Computed values

r²SCAN+rVV10 predicts that Y3Sr2Te6 in C2/m, no. 12 has an electric field gradient V_zz at Sr of -0.75 ×10²¹ V/m², a strontium electric field gradient (EFG) asymmetry parameter of 0.13, a Sr quadrupolar coupling magnitude of 5.56 MHz and a highest NQR transition frequency for Sr of 0.925 MHz.